DFT results

With HSE06, we obtain for Cl substituting for O complexed with Sr substituting for Zr in monoclinic ZrO2 (P21/c, no. 14) (charge -2, spin 1/2, on the O site with 3 Zr at a mean 2.09 Å, about C1 symmetry, nucleus: Cl with 2 Zr at 2.45 to 2.49 Å, 2 O at 2.60 to 2.68 Å and 1 Sr at 2.74 Å, part of the defect, 2.49 Å from the atom with the most spin) (remark: the isotropic part lacks core polarization; in a test radical the isotropic part was over 25% off the all-electron value) a ³⁵Cl HFC tensor principal component (smallest in magnitude) of -1.52 MHz, a ³⁵Cl HFC tensor principal component (intermediate in magnitude) of -2.31 MHz and a chlorine-35 hyperfine interaction principal value of greatest magnitude of -3.10 MHz.